optB88-vdW run on LaSAt (space group R-3m), Cl substituting for S, 1 in 8 (remark: doubtful: it includes the strain energy of another functional's geometry) finished: substitutional energy = 0.6 eV
PBEsol run on C3Cu2S3 (space group P-1, triclinic), point defect Sn_S (site 2 of 3), 1 in 12 finished: substitutional energy = 1.2 eV
HSE06 run on thallium chromium lead oxide Tl2Cr2PbO8 (space group R-3m, rhombohedral), point defect Ge_Cr, 1 in 4 finished: substitutional energy = 3.5 eV
PET-MAD-S 1.6+D3(BJ) (machine-learned potential) run on O6PbRa2Te (space group Fm-3m, cubic), point defect Bi_Pb, 1 in 4 finished: substitutional energy = 1.1 eV
r2SCAN run on SrHfPt (space group P4/nmm), Zr substituting for Hf, 1 in 8 finished: substitutional energy = 0.0 eV
PBEsol run on strontium copper oxide Sr2CuO3 (space group Immm, orthorhombic), point defect Bi_Sr, 1 in 10 finished: substitutional energy = 4.0 eV
PBEsol run on HfW2C2 (space group R-3m), P substituting for C, 1 in 14 finished: substitutional energy = 1.4 eV
HSE06 run on In4N3P (space group Pm, monoclinic), point defect As_N (site 2 of 3), 1 in 12 finished: substitutional energy = 0.1 eV
HSE06 run on magnesium cobalt phosphide MgCo2P2 (space group I4/mmm, tetragonal), point defect In_Mg, 1 in 5 (remark: doubtful: it includes the strain energy of another functional's geometry) finished: substitutional energy = 2.3 eV
r2SCAN run on Ti-Zn-Ga compound Ti6ZnGa (space group Pm-3, cubic), point defect Ge_Ga, 1 in 4 finished: substitutional energy = -0.4 eV
MACE-MPA-0 (machine-learned potential) run on Sc4GeS2 (space group P21/m), Pb substituting for Ge, 1 in 4 finished: substitutional energy = 1.0 eV
PBEsol run on K2NiF4-type Ba2O4Sn, point defect Ti_Sn, 1 in 5 finished: substitutional energy = -4.4 eV
MACE-MPA-0 (machine-learned potential) run on La3Zn2 (space group I4/mmm), Gd substituting for La (13-fold site), 1 in 15 finished: substitutional energy = 0.0 eV
PBEsol run on La-Pt-Pd-In compound LaPtPdIn (space group P-6m2, hexagonal), point defect Au_Pt, 1 in 8 finished: substitutional energy = 0.4 eV
HSE06 run on ordered In0.75Ga0.25As (space group P-4m2, tetragonal), point defect Zn_In (site 3 of 3), 1 in 12 (remark: doubtful: it includes the strain energy of another functional's geometry) finished: substitutional energy = 0.8 eV
PBEsol run on CoAsS (space group P213), Se substituting for As, 1 in 8 finished: substitutional energy = 0.5 eV
vdW-DF-C09 run on Sc-Ir-Pt-Zn compound Sc4IrPt2Zn (space group R-3m, rhombohedral), point defect Zr_Sc (8-fold site), 1 in 16 (remark: doubtful: it includes the strain energy of another functional's geometry) finished: substitutional energy = 0.6 eV
r2SCAN+SOC run on CHfN3Zr3 (space group P4mm, tetragonal), point defect W_Zr (next to 6 N), 1 in 12 finished: substitutional energy = 4.3 eV
r2SCAN+rVV10 run on CoCuIn3 (space group P3m1), Al substituting for In (next to 3 Co and 3 Cu), 1 in 18 finished: substitutional energy = -0.5 eV
PET-OMat-S (machine-learned potential) run on D024 TiPt3 (space group P63/mmc), Sn substituting for Ti (site 2 of 2), 1 in 8 finished: substitutional energy = 2.0 eV
r2SCAN run on ordered TiIn0.5Ga0.5 (space group P4/mmm, tetragonal), point defect Hf_Ti, 1 in 16 finished: substitutional energy = 0.1 eV
HSE06 run on Sb3SiTi2 (space group P-4m2, tetragonal), point defect Bi_Sb (9-fold site), 1 in 12 (remark: doubtful: it includes the strain energy of another functional's geometry) finished: substitutional energy = 0.5 eV
r2SCAN+D3(BJ) run on strontium yttrium oxide SrY2O4 (space group Cmcm, orthorhombic), point defect Ba_Sr, 1 in 4 (remark: doubtful: it includes the strain energy of another functional's geometry) finished: substitutional energy = 0.5 eV
r2SCAN run on ordered ZnSiP1.5As0.5 (space group C2, monoclinic), point defect S_As, 1 in 4 finished: substitutional energy = 0.5 eV
r2SCAN run on strontium hafnium oxide SrHfO3 (space group Cmcm, orthorhombic), point defect Rb_Sr (4-fold site), 1 in 8 finished: substitutional energy = 5.1 eV
HSE06 run on zirconium titanium nitride ZrTi2N3 (space group P-3m1, trigonal), point defect P_N (site 2 of 4), 1 in 24 finished: substitutional energy = 3.4 eV
PBEsol run on ordered CdIn1.5Al0.5O4 (space group R-3m, rhombohedral), point defect Sn_In, 1 in 6 finished: substitutional energy = 0.1 eV
MACE-MPA-0 (machine-learned potential) run on monoclinic InO4Ta, point defect Si_O (next to 1 In and 2 Ta), 1 in 16 finished: substitutional energy = 7.4 eV
HSE06 run on cadmium arsenide CdAs2 (space group I4122, tetragonal), point defect Au_As, 1 in 16 (remark: doubtful: it includes the strain energy of another functional's geometry) finished: substitutional energy = 1.4 eV
PBEsol run on zirconium niobium nitride ZrNb3N4 (space group P-6m2, hexagonal), point defect F_N (next to 6 Nb), 1 in 16 finished: substitutional energy = 1.8 eV
MACE-MPA-0 (machine-learned potential) run on Sc-Ti-Co compound ScTi2Co3 (space group P4/mmm, tetragonal), point defect Fe_Co (13-fold site), 1 in 12 finished: substitutional energy = 0.2 eV
PBEsol run on Ba3CaRu2O9 (space group P63/mmc), Cl substituting for O (next to 1 Ru), 1 in 18 (remark: not the ground state) finished: substitutional energy = 1.2 eV